First-principles data

wurtzite AlN [P63mc], germanium substitutional on aluminum adjacent to a hafnium substitutional on aluminum, charge -1, spin 1/2, about Cs symmetry, nucleus: N with 4 Al at 1.89 to 1.91 Å, 3.5 Å from the atom with the most spin, mean of 2 alike
functional: r²SCAN on HSE06 geometries
CQ(¹⁴N): 0.17 MHz
spin-up minus spin-down electron count in the atom's Voronoi cell: 0.022 electrons